When K8AgAuBr6 in #71 is calculated with HSE06, the ρ is 2.968 g/cm^3, the mean NN distance is 3.342 Å, the a is 9.499 Å, the b-axis length is 9.575 Å, the length of lattice vector c is 13.50 Å and the mean bond length between the K site and its 6 nearest neighbours is 3.373 Å.
We ran r2SCAN on CrMo2Si2C5 in #156 and found that its ρ is 5.261 g/cm^3, its mean NN distance is 1.923 Å, its a is 3.163 Å, its length of lattice vector c is 13.12 Å and its mean bond length between the Cr site and its 4 nearest neighbours is 1.895 Å.
When In3Al3As4P2 in Cm is calculated with r2SCAN, the ρ is 4.424 g/cm^3, the mean NN distance is 2.460 Å, the a is 15.26 Å, the b-axis length is 4.103 Å, the length of lattice vector c is 9.807 Å and the conventional-cell β is 105.9 deg.
We ran r2SCAN on In2CoNi9 in #123 and found that its ρ is 9.407 g/cm^3, its mean NN distance is 2.507 Å, its a is 3.643 Å, its length of lattice vector c is 10.86 Å and its mean bond length between the In site and its 12 nearest neighbours is 2.616 Å.